Simulation summary

With PBE+D3(BJ), we obtain for cubic CaF2 (+1% uniaxial strain along [001], other dimensions held) an energy relative to the unstrained cell of 0.457 meV/atom and a uniaxial stress, positive in tension of 1.570 GPa.
With GGA-PBE, we obtain for Sn2ZrTiO6 (space group Amm2) (+0.75% biaxial strain in the (001) plane) an energy relative to the unstrained cell of 1.067 meV/atom and a mean in-plane stress, positive in tension of 1.788 GPa.
With EAM (force field), we obtain for trigonal CoPd (space group P3m1) (+0.75% uniaxial strain along [1-100]) an energy relative to the unstrained cell of 0.387 meV/atom and a uniaxial stress, positive in tension of 1.257 GPa.
Calculations on orthorhombic Ni4SiGe3 (space group Pmn21) (+3% uniaxial strain along [001], other dimensions held) with DFT-LDA (remark: doubtful) yield an energy relative to the unstrained cell of 7.522 meV/atom.
Calculations on perovskite CsCdF3 (+3.6% uniaxial strain along [001], other dimensions held) with GGA-PBE yield an energy relative to the unstrained cell of 6.104 meV/atom and a uniaxial stress, positive in tension of 2.611 GPa.
Calculations on an isolated sheet of GaS (+0.8% uniaxial strain along a shortest lattice vector) with GGA-PBEsol yield an energy relative to the unstrained cell of 0.324 meV/atom.
Calculations on wurtzite ZnO (space group P63mc) (+1.5% uniaxial strain along [0001]) with DFT-LDA yield an energy relative to the unstrained cell of 1.157 meV/atom and a uniaxial stress, positive in tension of 2.266 GPa.
Calculations on orthorhombic LaAlO3 (space group Imma) (+1.12% shear strain between [100] and [010]) with AM05 yield an energy relative to the unstrained cell of 0.421 meV/atom and a shear stress of 1.284 GPa.
With PBE+D4, we obtain for Na3As-type Rb3As (space group P63/mmc) (+2% biaxial strain in the (0001) plane, other dimensions held) an energy relative to the unstrained cell of 3.180 meV/atom and a mean in-plane stress, positive in tension of 0.502 GPa.
Calculations on monoclinic Ge3SiO8 (space group P2) (+0.5% biaxial strain in the (001) plane) with rigid-ion Morse (force field) yield an energy relative to the unstrained cell of 0.471 meV/atom and a mean in-plane stress, positive in tension of 1.640 GPa.
Calculations on tetragonal YNi2B2C (space group I4/mmm) (-3% uniaxial strain along [001]) with MACE-MPA-0 (machine-learned potential) yield an energy relative to the unstrained cell of 6.461 meV/atom and a uniaxial stress, positive in tension of -6.257 GPa.
With PET-MAD-S 1.6 (machine-learned potential), we obtain for monoclinic ZrO2 (space group P21/c) (+0.8% biaxial strain in the (100) plane) an energy relative to the unstrained cell of 1.738 meV/atom and a mean in-plane stress, positive in tension of 2.911 GPa.
Calculations on rhombohedral Pb4SnSe5 (space group R-3m) (-1% biaxial strain in the (0001) plane) with GGA-PBEsol yield an energy relative to the unstrained cell of 1.347 meV/atom and a mean in-plane stress, positive in tension of -0.755 GPa.
Calculations on NiSi2 (space group Fm-3m) (+1.5% biaxial strain in the (001) plane) with GFN1-xTB (tight binding) yield an energy relative to the unstrained cell of 0.927 meV/atom and a mean in-plane stress, positive in tension of 0.358 GPa.
Calculations on orthorhombic TaNbW2Mo2 (space group Amm2) (-1% uniaxial strain along [010]) with PET-OMAD-S (machine-learned potential) yield an energy relative to the unstrained cell of 1.142 meV/atom and a uniaxial stress, positive in tension of -2.210 GPa.
Calculations on orthorhombic SnGeO4 (space group Cmmm) (+2% biaxial strain in the (001) plane, other dimensions held) with PET-OMat-S (machine-learned potential) yield an energy relative to the unstrained cell of 9.847 meV/atom and a mean in-plane stress, positive in tension of 6.586 GPa.